formula	space group	case	functional	result
RhNi₂	P3̄m1	-	r²SCAN+rVV10	density of states within about 0.2 eV of the Fermi level 1.024 states/eV per atom; mean Fermi velocity 3.767 10⁵ m/s; spin polarisation near the Fermi level -63.92 %; largest spin moment on one atom 0.868 μB
SrAl2PbO6	P4/mmm	-	LDA	density of states within about 0.2 eV of the Fermi level 0.567 states/eV per atom
ZrWN₂	P4/mmm	-	GGA-PBE	density of states within about 0.2 eV of the Fermi level 0.504 states/eV per atom; mean Fermi velocity 6.210 10⁵ m/s
NiPd	Pm3̄m	-	LDA	density of states within about 0.2 eV of the Fermi level 1.629 states/eV per atom; mean Fermi velocity 3.101 10⁵ m/s; largest spin moment on one atom 0.000 μB
InGa₂Bi₃	I4̄m2	(001) plane strained biaxially by +1%	GGA-PBE	density of states within about 0.2 eV of the Fermi level 0.144 states/eV per atom; energy relative to the unstrained cell 0.958 meV/atom; mean in-plane stress, positive in tension 0.438 GPa
Sn₃P₂	Pn3̄m	-	r²SCAN	density of states within about 0.2 eV of the Fermi level 0.323 states/eV per atom
Ca₂P	R3̄m	biaxially strained by -1.5% in the (0001) plane, cell otherwise fixed	LAK	density of states within about 0.2 eV of the Fermi level 0.441 states/eV per atom; mean Fermi velocity 3.873 10⁵ m/s
HfZrSi2	Pmc21	+3.6% shear strain between [001] and [010]	GGA-PBEsol	density of states within about 0.2 eV of the Fermi level 0.258 states/eV per atom